Simulation summary

Calculations on monolayer GaSe-type AlTe on a polar monolayer of α-In2Se3-type In2S3 (1×1 on 1×1 cells, the polar layer strained to fit, as the polar layer's dipole switches from away from GaSe-type AlTe to toward it) with HSE06 on r2SCAN+rVV10 geometries (remark: not checked against measurements) yield a change in the mean electrostatic potential at GaSe-type AlTe's atoms relative to the polar layer's of 1.240 V.